Computed values

TlFeBr3 (Pnma), (001) surface, 7.5 Å film / PBEsol+DMFT / largest paramagnetic-state d-shell local moment at long times 3.883 Bohr magnetons / largest unscreened (instantaneous) d-shell local moment 3.899 Bohr magnetons
Ti₈Ir₂Ga (110) surface (#12), film 4.1 angstroms in thickness / GGA-PBEsol / E_vac − EF 3.50 eV